DFT results

Within r2SCAN+rVV10, Mn2CoGa (F-43m, cubic) is found to have a DOS near EF (about ±0.4 eV) of 0.389 states/eV per atom, a spin polarization around the Fermi energy of 12.87 % and a largest local spin magnetic moment μ_spin of 3.664 Bohr magnetons.
Within DFT-HSE06, a neutral Pt-on-Al antisite in RuPtAl2 (P4/mmm) (32-atom cell) is found to have a DOS near EF (about ±0.4 eV) of 0.166 states/eV per atom.
Within DFT-PBEsol, YNi4B (P6/mmm, hexagonal) is found to have a DOS near EF (about ±0.4 eV) of 0.579 states/eV per atom.
Tantalum substituting for hafnium (Ta_Hf) in hafnium digermanide (C2/c, monoclinic) (1/10 substitution) was studied in DFT-PBEsol, where its DOS near EF (about ±0.4 eV) equals 0.326 states/eV per atom.
Within DFT (LDA), copper substituting for nickel (Cu_Ni) (next to 4 Ir and 8 Ni) in IrRhNi2 (P4mm, tetragonal) (1/16 substitution) is found to have a DOS near EF (about ±0.4 eV) of 1.552 states/eV per atom, a total spin magnetic moment of the cell of 0.010 Bohr magnetons and a largest local spin magnetic moment μ_spin of 0.001 Bohr magnetons.
Within TM, hexagonal ZrPt3 is found to have a DOS near EF (about ±0.4 eV) of 0.207 states/eV per atom.
A neutral aluminum monovacancy (V_Al) (site 1 of 2) in NbPt12Al3 (P4/mmm, tetragonal) (supercell size: 32 atoms) was studied in DFT-r2SCAN, where its DOS near EF (about ±0.4 eV) equals 0.543 states/eV per atom.
Within DFT-PBEsol, fluorine substituting for oxygen (F_O) (next to 2 Nb) in NaBa3Nb2O9 (P-3m1, trigonal) (1/18 substitution) is found to have a DOS near EF (about ±0.4 eV) of 0.453 states/eV per atom.
Within r2SCAN+SOC, a neutral Ba vacancy in BaCu2P2 (P4/nmm) (30-atom cell) is found to have a DOS near EF (about ±0.4 eV) of 0.415 states/eV per atom.
Within DFT-r2SCAN, a neutral palladium monovacancy (V_Pd) in HfPd2P2 (P-3m1, trigonal) (supercell size: 30 atoms) is found to have a DOS near EF (about ±0.4 eV) of 0.540 states/eV per atom.
A neutral nickel monovacancy (v_Ni) in SrVNiAs2 (I-4m2, tetragonal) (supercell size: 25 atoms) was studied in optPBE-vdW, where its DOS near EF (about ±0.4 eV) equals 0.536 states/eV per atom, its spin polarization around the Fermi energy equals 45.75 %, its total spin magnetic moment of the cell equals 4.99 Bohr magnetons and its largest local spin magnetic moment μ_spin equals 1.182 Bohr magnetons.
Co3Si (P63/mmc) was studied in SG4, where its DOS near EF (about ±0.4 eV) equals 1.353 states/eV per atom.
Within HISS, Bi substituting for As in BaNbNiAs2 (I-4m2) (1 in 10) is found to have a DOS near EF (about ±0.4 eV) of 0.479 states/eV per atom.
Within r2SCAN+SOC, Au3Ag5In4 (P3m1, trigonal) is found to have a DOS near EF (about ±0.4 eV) of 0.290 states/eV per atom.
Within DFT-PBEsol, bromine substituting for phosphorus (Br_P) (6-fold site) in alpha-tungsten diphosphide (1/24 substitution) is found to have a DOS near EF (about ±0.4 eV) of 0.364 states/eV per atom.
Within DFT-PBEsol, a neutral Co vacancy in ZrCoSi3 (Cmmm) (50-atom cell) is found to have a DOS near EF (about ±0.4 eV) of 0.309 states/eV per atom.